## fluorinated monoclinic HfO₂(001) surface with 7.6 bridging F atoms per nm², F atom (in F5Mo; bonded to Mo; F-Mo 1.85 Å) of reacted MoF6 (split into F5Mo (on Hf and O) and F (on Hf)), θ = 0.95 nm⁻²
r2SCAN+rVV10 results
remark: one of several forms of this termination; the surface is metastable, as it has a lower form; other products may be lower
height relative to the topmost heavy atom of the surface before adsorption: 3.3 Å